Compound & Case & Method & Remark & Polar angle of the tail axis measured from the substrate normal [°] \\
\hline
clean Ni(111) & ordered monolayer of the phosphonic acid C11H25O4P (R-PO(OH)2 → RPO3H* + ½ H2, R = 11-hydroxyundecyl), grafting density 3.85 molecules/nm², 1 per simulation cell & rev-vdW-DF2 & this kind of calculation missed its lab check; such tilts were far too large & 52 \\
clean (110) facet of NiAl & ordered monolayer of the thiol C11H25NS (R-SH → RS* + ½ H2, R = 11-aminoundecyl), grafting density 4.33 molecules/nm², 1 per simulation cell & rev-vdW-DF2 & this kind of calculation missed its lab check; such tilts were far too large & 39 \\
bare GaN(10-10) & ordered monolayer of the thiol C6H5F9S (R-SH → RS* + H*, R = 1H,1H,2H,2H-perfluorohexyl, H* on a surface anion), 2.03 molecules per nm², 1 per cell & rev-vdW-DF2 & this kind of calculation missed its lab check; such tilts were far too large & 76 \\
bare tetragonal W$_{2}$N(001), of the β-Mo$_{2}$N type & ordered monolayer of the amine C18H39N (R-NH2 → RNH2*, R = octadecyl), grafting density 5.46 molecules/nm², 1 per simulation cell & rev-vdW-DF2 & this kind of calculation missed its lab check; such tilts were far too large & 23 \\
pristine (10-10) surface of wurtzite ZnO & ordered monolayer of the sulfonic acid C18H38O3S (R-SO3H → RSO3* + H*, R = octadecyl, H* on a surface anion), grafting density 2.98 molecules/nm², 1 per simulation cell & rev-vdW-DF2 & this kind of calculation missed its lab check; such tilts were far too large & 56 \\
clean Ru(0001) & ordered monolayer of the amine C10H6F17N (R-NH2 → RNH2*, R = 1H,1H,2H,2H-perfluorodecyl), grafting density 2.27 molecules/nm², 1 per simulation cell & rev-vdW-DF2 & this kind of calculation missed its lab check; such tilts were far too large & 57 \\
bare Ta(110) & ordered monolayer of the phosphonic acid C11H25O3P (R-PO(OH)2 → RPO3H* + ½ H2, R = undecyl), 4.35 molecules per nm², 1 per cell & rev-vdW-DF2 & this kind of calculation missed its lab check; such tilts were far too large & 37 \\